Mg6Pd2In (Immm) by DFT-r2SCAN → interband ε2 (0.5 eV) 124, interband ε2 (0.75 eV) 82, interband ε2 (1 eV) 53, interband ε2 (1.25 eV) 38, interband ε2 (1.5 eV) 28, interband ε2 (2 eV) 14
SrBa4Sb3O12 (Im-3m, cubic) by DFT-r2SCAN → interband ε2 (0.5 eV) 0.04, interband ε2 (0.75 eV) 0.09, interband ε2 (1 eV) 0.07, interband ε2 (1.25 eV) 0.05, interband ε2 (1.5 eV) 0.04, interband ε2 (2 eV) 0.11
Sn2Cu4Sc3 (P-62m, hexagonal) by DFT-r2SCAN → interband ε2 (0.5 eV) 28, interband ε2 (0.75 eV) 25, interband ε2 (1 eV) 24, interband ε2 (1.25 eV) 18, interband ε2 (1.5 eV) 20, interband ε2 (2 eV) 19
MgZr5Ru4 (P4/mmm) by DFT-r2SCAN → interband ε2 (0.5 eV) 64, interband ε2 (0.75 eV) 49, interband ε2 (1 eV) 40, interband ε2 (1.25 eV) 31, interband ε2 (1.5 eV) 33, interband ε2 (2 eV) 23
AlZn3Ca2 (Fmmm, orthorhombic) by DFT-r2SCAN → interband ε2 (3 eV) 4.5, interband ε2 (5 eV) 5.0
SnCuRhHf (F-43m, cubic) by DFT-r2SCAN → interband ε2 (0.5 eV) 0.01, interband ε2 (0.75 eV) 0.03, interband ε2 (1 eV) 3.2, interband ε2 (1.25 eV) 33, interband ε2 (1.5 eV) 49, interband ε2 (2 eV) 16
Sc3CBi (Pm-3m) by DFT-r2SCAN → interband ε2 (0.5 eV) 3.8, interband ε2 (0.75 eV) 16, interband ε2 (1 eV) 27, interband ε2 (1.25 eV) 22, interband ε2 (1.5 eV) 14, interband ε2 (2 eV) 9.3
Ga2In7Sr3 (Cmmm, orthorhombic) by DFT-r2SCAN → interband ε2 (0.5 eV) 92, interband ε2 (0.75 eV) 47, interband ε2 (1 eV) 31, interband ε2 (1.25 eV) 25, interband ε2 (1.5 eV) 26, interband ε2 (2 eV) 24
AuScSi (Pnma, orthorhombic) by DFT-r2SCAN → interband ε2 (3 eV) 16, interband ε2 (5 eV) 8.8
Rh4Ti3Mg (R-3m, rhombohedral) by DFT-r2SCAN → interband ε2 (3 eV) 22, interband ε2 (5 eV) 11
Mg5BaGe2 (Immm, orthorhombic) by DFT-r2SCAN → interband ε2 (0.5 eV) 27, interband ε2 (0.75 eV) 25, interband ε2 (1 eV) 27, interband ε2 (1.25 eV) 22, interband ε2 (1.5 eV) 23, interband ε2 (2 eV) 25
Sn2ZnTm (P4/nmm, tetragonal) by DFT-r2SCAN → interband ε2 (3 eV) 21, interband ε2 (5 eV) 7.1
Ga4AgPdSc2 (Amm2, orthorhombic) by DFT-r2SCAN → interband ε2 (3 eV) 14, interband ε2 (5 eV) 8.5
half-Heusler BiIrHf by DFT-r2SCAN → interband ε2 (0.5 eV) 5.2, interband ε2 (0.75 eV) 4.9, interband ε2 (1 eV) 5.0, interband ε2 (1.25 eV) 5.2, interband ε2 (1.5 eV) 5.6, interband ε2 (2 eV) 8.6
PuTe (Pm-3m) by r²SCAN+rVV10 → interband ε2 (0.5 eV) 8.3, interband ε2 (0.75 eV) 16, interband ε2 (1 eV) 14, interband ε2 (1.25 eV) 13, interband ε2 (1.5 eV) 8.5, interband ε2 (2 eV) 5.7
BaZn2Ga3 (P6/mmm) by DFT-r2SCAN → interband ε2 (0.5 eV) 73, interband ε2 (0.75 eV) 53, interband ε2 (1 eV) 38, interband ε2 (1.25 eV) 26, interband ε2 (1.5 eV) 28, interband ε2 (2 eV) 20
Rh5HfSi (P4/mmm, tetragonal) by DFT-r2SCAN → interband ε2 (0.5 eV) 97, interband ε2 (0.75 eV) 53, interband ε2 (1 eV) 40, interband ε2 (1.25 eV) 32, interband ε2 (1.5 eV) 26, interband ε2 (2 eV) 18
Hf2ZnGa3 (Cmmm) by DFT-r2SCAN → interband ε2 (0.5 eV) 28, interband ε2 (0.75 eV) 20, interband ε2 (1 eV) 22, interband ε2 (1.25 eV) 22, interband ε2 (1.5 eV) 22, interband ε2 (2 eV) 21
ordered Pa3PTe1.5S0.5 (C2/m, monoclinic) by r²SCAN+rVV10 → interband ε2 (0.5 eV) 70, interband ε2 (0.75 eV) 39, interband ε2 (1 eV) 20, interband ε2 (1.25 eV) 16, interband ε2 (1.5 eV) 14, interband ε2 (2 eV) 9.3
CuTi2As3 (P-4m2, tetragonal) by DFT-r2SCAN → interband ε2 (3 eV) 24, interband ε2 (5 eV) 9.6
BaPdAl3 (I4mm) by DFT-r2SCAN → interband ε2 (3 eV) 9.1, interband ε2 (5 eV) 6.4
Sr2Zn2Sn (C2/m) by DFT-r2SCAN → interband ε2 (0.5 eV) 36, interband ε2 (0.75 eV) 30, interband ε2 (1 eV) 23, interband ε2 (1.25 eV) 23, interband ε2 (1.5 eV) 21, interband ε2 (2 eV) 16
LaIrCuIn5 (Imm2) by DFT-r2SCAN → interband ε2 (3 eV) 15, interband ε2 (5 eV) 7.4
AgAl6 (R-3) by DFT-r2SCAN → interband ε2 (3 eV) 10, interband ε2 (5 eV) 2.0
Al10Ru2Ce (Cmcm, orthorhombic) by DFT-r2SCAN → interband ε2 (3 eV) 20, interband ε2 (5 eV) 12
ZnCo2Ti3 (P4/mmm, tetragonal) by DFT-r2SCAN → interband ε2 (0.5 eV) 79, interband ε2 (0.75 eV) 43, interband ε2 (1 eV) 25, interband ε2 (1.25 eV) 23, interband ε2 (1.5 eV) 19, interband ε2 (2 eV) 19
GaIn5Rh6 (Cmmm, orthorhombic) by DFT-r2SCAN → interband ε2 (0.5 eV) 19, interband ε2 (0.75 eV) 23, interband ε2 (1 eV) 20, interband ε2 (1.25 eV) 18, interband ε2 (1.5 eV) 16, interband ε2 (2 eV) 16
Pd2ScSi2 (Cmc2_1, orthorhombic) by DFT-r2SCAN → interband ε2 (0.5 eV) 50, interband ε2 (0.75 eV) 39, interband ε2 (1 eV) 31, interband ε2 (1.25 eV) 24, interband ε2 (1.5 eV) 21, interband ε2 (2 eV) 16
Rh3Th7 (P6_3mc, hexagonal) by DFT-r2SCAN → interband ε2 (0.5 eV) 163, interband ε2 (0.75 eV) 107, interband ε2 (1 eV) 75, interband ε2 (1.25 eV) 52, interband ε2 (1.5 eV) 39, interband ε2 (2 eV) 23
CoY3Sr (Pm-3m, cubic) by DFT-r2SCAN → interband ε2 (3 eV) 10, interband ε2 (5 eV) 3.6
Sn13Rh4La3 (Pm-3n, cubic) by DFT-r2SCAN → interband ε2 (0.5 eV) 102, interband ε2 (0.75 eV) 47, interband ε2 (1 eV) 35, interband ε2 (1.25 eV) 33, interband ε2 (1.5 eV) 35, interband ε2 (2 eV) 29
ThY3Li4S8 (R-3m, rhombohedral) by DFT-r2SCAN → interband ε2 (0.5 eV) 0.17, interband ε2 (0.75 eV) 0.27, interband ε2 (1 eV) 0.16, interband ε2 (1.25 eV) 0.59, interband ε2 (1.5 eV) 1.0, interband ε2 (2 eV) 0.27